Simulation summary

According to r²SCAN, NiAl intermetallic in No. 221 (sheared along [001] on the (110) plane with hydrostatic pressure held at 8 GPa, remaining stresses relaxed, stress and strain referenced to the hydrostatically compressed crystal) has a stiffness of the softest long-wavelength acoustic wave (at 14% shear strain) of 21.4 GPa and a stiffness of the softest long-wavelength acoustic wave (at 17.5% shear strain) of 5.8 GPa. According to r²SCAN, AlN (aluminum nitride) in No. 186 (wurtzite, (0001)[2-1-10] shear, all other stress components relaxed) has a stiffness of the softest long-wavelength acoustic wave (at 24.5% shear strain) of 12.4 GPa. According to r²SCAN, Si3N4 in No. 176 (isostructural with β-Si3N4, shear plane (01-10), shear direction [0001], remaining stresses relaxed) has a stiffness of the softest long-wavelength acoustic wave (at 23.1% shear strain) of 36.4 GPa. According to r²SCAN, Pt in Fm-3m (in shear on (001) along [110], other stresses relaxed) (remark: a lower, probably false magnetic state was set aside; past the first instability in r2SCAN) has a stiffness of the softest long-wavelength acoustic wave (at 7% shear strain) of -12.6 GPa, a stiffness of the softest long-wavelength acoustic wave (at 10.5% shear strain) of -19.3 GPa and a stiffness of the softest long-wavelength acoustic wave (at 12.2% shear strain) of -21.6 GPa. At the r²SCAN level, InAs in F-43m (in tension along [110], other stresses relaxed) shows a stiffness of the softest long-wavelength acoustic wave (at 20% tensile strain) of 4.2 GPa. At the r²SCAN level, Ir in No. 225 (fully relaxed (111)[1-10] shear deformation) (remark: past the first instability in r2SCAN) shows a stiffness of the softest long-wavelength acoustic wave (at 12.2% shear strain) of 66.9 GPa and a stiffness of the softest long-wavelength acoustic wave (at 14% shear strain) of 21.3 GPa. At the r²SCAN level, Ta in No. 229 (relaxed [111] tensile loading at a fixed hydrostatic pressure of −2 GPa, stress and strain measured from equilibrium at that pressure) (remark: the structure may change to another form before the highest stress) shows a stiffness of the softest long-wavelength acoustic wave (at 10% tensile strain) of 8.8 GPa and a stiffness of the softest long-wavelength acoustic wave (at 17.5% tensile strain) of 25.4 GPa. According to r²SCAN, RuAl in Pm-3m (in uniaxial strain normal to (111), lateral lattice held) (remark: run without spin, though a magnetic state lies lower at the highest stress) has a stiffness of the softest long-wavelength acoustic wave (at 12% tensile strain) of 45.0 GPa and a stiffness of the softest long-wavelength acoustic wave (at 15% tensile strain) of 27.9 GPa. According to r²SCAN, SiC in No. 186 (4H, uniaxial compressive stress along [2-1-10]) (remark: past the first instability in r2SCAN) has a stiffness of the softest long-wavelength acoustic wave (at 18% compressive strain) of -11.1 GPa and a stiffness of the softest long-wavelength acoustic wave (at 20% compressive strain) of -31.5 GPa. According to r²SCAN, MoSi2 (molybdenum silicide) in No. 139 (C11b, triaxial tension, σ_1 = σ_2 = σ_3) has a stiffness of the softest long-wavelength acoustic wave (at 10% mean linear strain) of 68.0 GPa. At the r²SCAN level, Rh in No. 225 (fully relaxed (111)[1-10] shear deformation) shows a stiffness of the softest long-wavelength acoustic wave (at 12.2% shear strain) of 31.3 GPa. According to r²SCAN, CoSi2 (cobalt silicide) in No. 225 (C1 (fluorite) structure, hydrostatic pressure held at 8 GPa, pulled along [100] with the remaining stresses relaxed to that hydrostatic state, stress and strain zeroed after pressurization) (remark: run without spin, though a magnetic state lies lower at the highest stress) has a stiffness of the softest long-wavelength acoustic wave (at 12.5% tensile strain) of 6.6 GPa. According to r²SCAN, C in No. 227 (uniaxial strain ε_zz, z ⊥ (111), ε_xx = ε_yy = ε_xy = 0) has a stiffness of the softest long-wavelength acoustic wave (at 12% tensile strain) of 125.6 GPa. At the r²SCAN level, SiO2 in No. 152 (low-quartz structure, compression ∥ [2-1-10], zero lateral and shear stresses) shows a stiffness of the softest long-wavelength acoustic wave (at 16% compressive strain) of 19.3 GPa. At the r²SCAN level, TiN (titanium nitride) in No. 225 (sheared along [1-10] on the (110) plane with hydrostatic pressure held at 8 GPa, remaining stresses relaxed, stress and strain referenced to the hydrostatically compressed crystal) (remark: past the first instability in r2SCAN) shows a stiffness of the softest long-wavelength acoustic wave (at 14% shear strain) of 94.7 GPa and a stiffness of the softest long-wavelength acoustic wave (at 17.5% shear strain) of 50.5 GPa. At the r²SCAN level, W in Im-3m (in uniaxial strain normal to (110), lateral lattice held) shows a stiffness of the softest long-wavelength acoustic wave (at 15% tensile strain) of 18.6 GPa and a stiffness of the softest long-wavelength acoustic wave (at 21% tensile strain) of 7.0 GPa.